First-principles data

[HSE06] BaCaCd2Ag2 (P-3m1): elastic constant C33 = 35.78 GPa, elastic constant C44 = 12.10 GPa, Poisson's ratio (Hill average) = 0.319, longitudinal speed of sound in a polycrystal = 2.913 km/s, transverse speed of sound in a polycrystal = 1.501 km/s, elastic Debye temperature = 162.8 K